Crystal  Space group  Functional  Remark  Alloy formation enthalpy from the F-43m parent compounds InP and BP [meV per atom]
InBP2  P-4m2  DFT (PBEsol)  doubtful: the cell and its end members may not have kept one structure  370.9